Simulation summary

Calculations on ordered Mg0.75Zn0.25O (No. 160) (+1% biaxial strain in the (0001) plane) with DFT-PBE yield an ε_⊥ (normal to the (0001) plane) of -0.361 %.
With DFT-PBE, we obtain for lonsdaleite (C) (No. 194) (-0.8% biaxial strain in the (0001) plane) an ε_⊥ (normal to the (0001) plane) of 0.020 %.